First-principles data

Calculations on Al replacing Zn (Al_Zn) in CsLaZnTe3 (Cmcm) (16.7% Al) with DFT-PBE yield an a of 4.651 Å, a b lattice parameter of 17.22 Å, a length of lattice vector c of 12.26 Å, an average distance from the dopant site to its 4 nearest neighbors of 2.706 Å and a volume change per atom of 0.949 %.
Calculations on ordered Zr0.25Ti0.75O2 (Pm) with DFT-r2SCAN yield an a of 6.040 Å, a b lattice parameter of 3.799 Å and a length of lattice vector c of 9.193 Å.
Calculations on WSeTe (P3m1) with PBE+D3(BJ) yield an a of 3.380 Å and a length of lattice vector c of 26.50 Å.
With rVV10, we obtain for InCl (indium(I) chloride) (Cmcm) an a of 4.299 Å, a b lattice parameter of 12.25 Å and a length of lattice vector c of 4.502 Å.
Calculations on Pb replacing Li (Pb_Li) in RbLiO (P63/mmc) (1 in 8) with DFT (LDA) yield an a of 3.517 Å, a length of lattice vector c of 9.074 Å, an average distance from the dopant site to its 3 nearest neighbors of 2.314 Å and a volume change per atom of 13.16 %.
With DFT-r2SCAN, we obtain for SnGe2N4 (Cc) an a of 6.947 Å, a b lattice parameter of 10.07 Å, a length of lattice vector c of 6.069 Å and a β angle of the conventional unit cell of 124.4 deg.
With DFT-PBEsol, we obtain for Li2VAlO4 (Pmmn) an a of 4.034 Å, a b lattice parameter of 6.508 Å, a length of lattice vector c of 5.900 Å, a density ρ of 3.341 g/cm3, a ⟨dNN⟩ of 1.866 Å and a minimum nearest-neighbour distance of 1.790 Å.
Calculations on Sr substituting for Th in YTh3 (Pm-3m) (1 in 24) with DFT-r2SCAN yield an a of 5.082 Å, an average distance from the dopant site to its 12 nearest neighbors of 3.677 Å and a volume change per atom of 1.200 %.